Calculated properties

Calculations on Pb2Zn2S3Te (Amm2) with r2SCAN yield a hole mass (harmonic mean over directions) of 0.571 m_e.

With LDA, we obtain for W₂ZrS₅Te (P3m1) a calculated band gap of 0.00 eV.

With PBEsol, we obtain for La₂CoCuSi₄ (Amm2) a density of states within about 0.2 eV of the Fermi level of 0.440 states/eV per atom.

With rMS-RPBEl, we obtain for PuIn₂ (P6/mmm) (remark: not the ground state) a net moment of 2.01 μB/atom.